DFT results

DFT-r2SCAN gives the 193Ir Mössbauer spectrum of Ti5NbIr2 in P-4m2 an isomer shift against Ir metal (Ir) of 1.97 mm/s.
DFT-r2SCAN gives 193Ir Mössbauer spectroscopy of Fe3 Ir1 Ni4 in C2/m an isomer shift against Ir metal (Ir) of 0.82 mm/s.
DFT-r2SCAN predicts that 193Ir Mössbauer spectroscopy of Ir1 Mg1 in C2/m has an isomer shift against Ir metal (Ir) of 0.49 mm/s.
DFT-r2SCAN gives 193Ir Mössbauer spectroscopy of B1 Ir1 Ni2 Sc1 in P4/mmm an isomer shift against Ir metal (Ir) of 0.83 mm/s.
DFT-r2SCAN predicts that 193Ir Mössbauer spectroscopy of Ir1 O6 Ru1 Sn1 in P4$_{2}$nm has an isomer shift against Ir metal (Ir) of -0.91 mm/s.
DFT-r2SCAN predicts that the 193Ir Mössbauer spectrum of Fe3Ir in Fm-3m has an isomer shift against Ir metal (Ir) of 0.70 mm/s and a quadrupole splitting (Ir) of 0.00 mm/s.
DFT-r2SCAN predicts that 193Ir Mössbauer spectroscopy of Ir2 Ni1 Sc3 in Cmmm has an isomer shift against Ir metal (Ir) of 1.57 mm/s.
r²SCAN+rVV10 gives the 193Ir Mössbauer spectrum of IrSbS4 in C2/m an isomer shift against Ir metal (Ir) of -0.64 mm/s.